Simulation summary

HSE06 predicts that lead iridium oxide (Pb2IrO3) [Immm] has a formation energy of -0.56 eV per atom.
r2SCAN+D3(BJ) gives strontium palladium platinum hydride (Sr2PdPtH8) [C2/m] a formation energy of -0.55 eV per atom.
HSE06 predicts that intermetallic IrPt2Zn [P4/mmm] has a formation energy of -0.25 eV per atom.
MS-B86bl gives BaSrYAsO6 [F-43m] a formation energy of -2.51 eV per atom.
HSE06 gives yttrium gallium copper oxide (Y2GaCu3O6) [C2/m] a formation energy of -2.15 eV per atom.
r2SCAN-L gives Mg2AuIn [Fm-3m] a formation energy of -0.26 eV per atom.
PBEsol gives barium lutetium oxide (Ba3Lu4O9) [R32] a formation energy of -3.26 eV per atom.
PBEsol+D3(BJ)-ATM gives rubidium potassium sodium selenide (RbKNa2Se2) [P4mm] a formation energy of -1.14 eV per atom.